Calculated properties

* bare TiN(100), reaction [C6H13S]* + MoO2Cl2 → Cl* + [C6H13S]MoO2Cl at a full inhibitor layer of hexanethiol (bound by HexSH → C6H13S* + ½ H2; 5.6 per nm²), less one molecule per cell,, 1.78 nm² cell, gas at 10 Pa: transition-state theory on rev-vdW-DF2//r2SCAN+rVV10 (remark: not checked against measurements; a lower path may exist; from a constrained structure, not a true saddle; its electronic state is in doubt; the top may be a constrained point on the way into the layer; with estimated vibrations) Arrhenius activation energy of the surface reaction starting from the adsorbed state at 400 °C 2.75 eV, log10 k_fwd (k_fwd in s⁻¹, adsorbed reactant) at 400 °C -5.8, log10 of the back-reaction rate constant in s⁻¹ at 400 °C 10.0, decadic logarithm of the reaction probability per incident molecule at 400 °C -5.3
* W (wolfram) (Im-3m), substitutional Cr on the W site at the 1/2⟨111⟩ screw dislocation, dislocation with b = 1/2⟨111⟩ lying along ⟨111⟩, defect–image distance 8.2 Å along the line: DFT-PBEsol nearest-neighbor distance of Cr at the dislocation core 2.61 Å, Löwdin charge on Cr at the dislocation core 0.33 e, distance r from the core center, most stable site 1.5 Å, ΔV/V (Voronoi) of its most favorable site in the clean core 3.4 %
* the gas-phase reaction WO2F2 → WOF2 + O: a collision-limit estimate on CCSD(T)//PBE0-D3(BJ) (remark: not checked against measurements) log10 of the upper-bound first-order rate constant (s⁻¹) in the high-pressure limit at 200 °C -57.1, log10 of the upper-bound first-order rate constant (s⁻¹) in the high-pressure limit at 300 °C -44.1, log10 of the upper-bound first-order rate constant (s⁻¹) in the high-pressure limit at 400 °C -34.9
* SiO2 (amorphous, 4.1 surface OH per nm²), C atom (in a molecule with no bond to the surface; bonded to 3 H and C; 0.7 Å below the adsorbate-free surface's top heavy atom; one of 2 alike) of intact adsorbed (3-aminopropyl)triethoxysilane, coverage 0.69 × 10¹⁴ cm⁻²: r2SCAN ΔSCF on r2SCAN+rVV10 geometries (remark: not checked against measurements; one small patch, and a learned potential made the glass; the surface is metastable, as it has a lower form) core-level C 1s binding-energy shift (relative to C bonded to 3 H and C in gaseous APTES) -0.02 eV, initial-state part of the C 1s shift (relative to C bonded to 3 H and C in gaseous APTES) 0.83 eV, final-state (screening) part of the C 1s shift (relative to C bonded to 3 H and C in gaseous APTES) -0.85 eV
* InGaZnO4 (indium gallium zinc oxide) (P2/m), Li–N complex (Li_{Zn}–N_{O}), Ga and Zn ordered in rows, charge +3, spin 1/2, on the O site with 2 Ga and 2 Zn at a mean 1.99 Å, about C1 symmetry, nucleus: In with 6 O at 2.08 to 2.24 Å, 3.05 Å from the atom with the most spin: r2SCAN on HSE06 geometries e²Qq/h of ¹¹⁵In 148 MHz, N↑ − N↓ in the atom's Voronoi cell 0.004 electrons
* AsCu3Se4 (I-42m), r²SCAN geometry: PBEsol + Boltzmann transport with a constant relaxation time (remark: the same calculation in r2SCAN missed its lab check on Hall coefficients for a constant mean free path; a component's sign depends on the scattering that is assumed) normal Hall coefficient at 295 K (low field along a, negative for n-type conduction) 4.78 ×10⁻¹⁰ m³/C, initial slope dρ_H/dB of the ordinary Hall resistivity at 295 K for B ∥ c (negative if electron-like) 0.559 ×10⁻¹⁰ m³/C, direction-averaged initial slope dρ_H/dB of the ordinary Hall resistivity at 295 K (negative if electron-like) 3.37 ×10⁻¹⁰ m³/C
* aqueous cleavage of the Si-O bond of Si(CH3)3-OSi(OH)3 (a cluster model of a silylated oxide or low-k film) by HF with HCl, direct reaction with 1 M pre-associated etchant without forming an adduct, 3 extra explicit solvent waters: LC-ωPBE-D3(BJ)/SMD//B3LYP-D4 (remark: this method missed its lab check) Gibbs free energy of the reactant complex relative to the separated reactants at 25 °C 14.9 kJ/mol, Gibbs free energy of the transition state (Si–F formation, Si–O cleavage, 2 H transfers) relative to the separated reactants at 25 °C 95.3 kJ/mol, free energy of the product complex with respect to the isolated reactants at 25 °C 16.9 kJ/mol
* a vacancy of O at the 180° domain wall on (100) in polar orthorhombic (Pca21) HfO2, with the tetragonal pattern reversed and the polar layers in register, charge +1, defect at (0.25, 0.75, 0.25) of the non-polar parent's cell, 3-fold O site, one defect per 51 Å² of wall: r2SCAN+rVV10 (remark: not checked against measurements; uncorrected for its images' field, which can attract the wall) magnitude of the energy change of the defect from one domain to the other 0.000 eV